HSE gives LiZn₂AlSe₄ [I4̄] a calculated band-gap energy of 3.06 eV.

HSE gives Cu₂ZnPbTe₄ [I4̄2m] (in the unit cell of Cu₂ZnGeTe₄) a calculated band-gap energy of 0.00 eV.